Simulation summary

At the HSE06 on r2SCAN+rVV10 geometries level, wurtzite AlN with 8.33% Ga and 8.33% Gd on the cation sublattice (no applied stress, one quasirandom Al40Ga4Gd4N48 supercell, lowest-energy route found for polarity inversion of 48 f.u., path unconstrained) (remark: 4f levels left out) shows a calculated electronic band gap (at the transition state) of 4.29 eV.

According to HSE06 on r2SCAN+rVV10 geometries, polar orthorhombic (Pca21) Hf0.25Zr0.75O2 with Y on 6.25% of the cation sites and compensating vacancies on 1.56% of the O sites (stress-free, one quasi-random Zr23Hf7Y2O63 cell, lowest unconstrained path found for polarization reversal in 32 formula units) has a calculated electronic band gap (at the transition state) of 5.31 eV.

At the HSE06 on r2SCAN+rVV10 geometries level, layered hexagonal AlN alloyed with B and Lu (16.7% and 16.7% of the cation sublattice, respectively), flat layers imposed (relaxed lattice parameters and positions (zero stress), one Al32B8Lu8N48 SQS, no configurational averaging) (remark: this method missed its lab check) shows a calculated electronic band gap (counting any defect levels) of 3.47 eV.

According to r2SCAN+rVV10, antipolar o-Hf0.5Zr0.5O2 (Pbca) with 6.25% Mg cation substitution compensated by 3.12% vacancies on the O sublattice (coherent with the (001) plane of the polar phase at -2% biaxial strain, in its own most stable orientation, one SQS supercell (Hf15Zr15Mg2O62)) (remark: not checked against measurements) has a calculated electronic band gap (counting any defect levels) of 4.19 eV.